Simulation summary

Task: estimate the r2SCAN result for Ta2CoAu (space group P4mm).
Answer: resistivity × MFP, worst axis 59.2 ×10⁻¹⁶ Ω m²

Task: estimate the r2SCAN result for Sc3ZnAl2 (space group P4/mmm).
Answer: distance between the nearest scandium and zinc atoms 2.87 Å and distance between the nearest scandium and aluminum atoms 2.93 Å

Q: What does r2SCAN give for Ba3Ir4Ge16 (space group I4/mmm)?
A: The Fermi-level density of states g(EF) in the presence of SOC is 0.44 per eV per atom.

Task: estimate the r2SCAN result for Ta4ZnC3 (space group P6_3/mmc).
Answer: L* (CIELAB colour) 79, a* coordinate in CIELAB color space -2, color parameter b* -3 and chroma C* 4

Q: What does r2SCAN give for Sr2Ga3Ge4 (space group Cmce)?
A: The DOS(EF) is 0.32 per eV per atom.

Q: What does r2SCAN give for CoTiS2 (space group Pnma)?
A: The maximum spin moment within an atomic sphere is 1.21 μB and the energy by which the best altermagnetic configuration is favored over the best non-altermagnetic one is -16 meV per magnetic atom.

Task: estimate the r2SCAN result for Y2RhP (space group Amm2).
Answer: absorptive part of the interband relative permittivity at 3 eV 14 and absorptive part of the interband relative permittivity at 5 eV 8.0

Q: What does r2SCAN give for Chevrel-phase SrMo6Se8?
A: The mean interband ε″ (800–2500 nm) is 5.2.

Task: estimate the r2SCAN+rVV10 shifted to the HSE06 gap result for (C4H6O6)(C4H4N2) (space group P1).
Answer: threshold energy for direct absorption of 1 per micrometer 4.52 eV, calculated onset–gap separation (E_onset − E_gap) 0.15 eV, threshold energy for direct absorption of 10 per micrometer 5.51 eV, direct-transition absorption coefficient α(589 nm) 0.00 per μm and ideal solar cell efficiency η (thickness L = 0.5 μm, direct absorption) 0.0 %

Task: estimate the HSE06 result for CsNpOsO6 (space group Imma).
Answer: calculated Eg (direct) 1.52 eV

Task: estimate the r2SCAN result for SrY2Ni9 (space group R-3m).
Answer: saturation magnetization 0.15 T and spin polarisation at the Fermi level -33 %

Task: estimate the r2SCAN result for YAu2Ge (space group Cmcm).
Answer: absorptive part of the interband relative permittivity at 3 eV 14 and absorptive part of the interband relative permittivity at 5 eV 7.3